Compound; Symmetry; Case; Functional; Remark; Net spin on the atom (in its Voronoi cell) [electrons]
3C-carborundum; -; Mg substituting for Si (Mg_Si), 3C polytype, charge -1, spin 1/2, about C3v symmetry, nucleus: C with 4 Si at 1.88 to 1.89 Å, 2.89 Å from the atom with the most spin, mean of 3 alike; r2SCAN on HSE06 geometries; -; 0.052
monoclinic hafnium(IV) oxide; P21/c; Mg–Ta defect pair (Mg_Hf–Ta_Hf), charge -2, spin 1/2, about C1 symmetry, nucleus: Ta with 7 O at 1.98 to 2.25 Å, part of the defect and with the most spin; r2SCAN on HSE06 geometries; -; 0.629
monoclinic zirconium(IV) oxide; -; F–Si defect pair (F_O–Si_Zr), charge 0, spin 1/2, on the O site with 4 Zr at a mean 2.21 Å, about C1 symmetry, nucleus: Si with 3 O at 1.66 to 1.68 Å, part of the defect and with the most spin; PBEsol on HSE06 geometries; this charge is never the stable one; 0.563